Calculated properties

crystal & case & method & remark & ¹⁷O QCC (C_Q) [MHz] \\
\hline
a-InGaZnO4 & O atom (bonded to 2 In and 1 Ga; 3.93 Å from the defect) at an O vacancy holding one H (charge -1; as H on metal; the missing O was bonded to 1 Ga and 2 Zn; nearest metals Zn at 1.9 Å, Ga at 2.0 Å, Zn at 2.1 Å, Ga at 2.6 Å and Zn at 2.9 Å) & LAK on r2SCAN geometries & such values missed their lab check; a learned potential made the glass; metals trap two of the electrons, and in HSE06 such forms are almost never as stable as charge +1; includes a lasting rearrangement of the glass & 5.28 \\
amorphous mixed oxide of indium, gallium and zinc in the atomic proportions 2:1:1 & O atom (bonded to 2 In and 1 Ga; 1.68 Å from the defect) at interstitial H (charge +1; as a hydroxyl; nearest metals Zn at 2.4 Å, In at 2.6 Å, Zn at 2.6 Å, Ga at 2.7 Å and In at 2.8 Å) & HSE06 on r2SCAN geometries & such values missed their lab check; a learned potential made the glass; includes a lasting rearrangement of the glass & 4.35 \\